CoIn2 (Fddd), +1.5% uniaxial strain along [001], other dimensions held
functional: HISS
computed band gap: 0.0 eV

SnPb7Se4Te4 (Pm)
functional: rev-vdW-DF2
remark: doubtful
hole mass (harmonic mean over directions): 0.104 m_e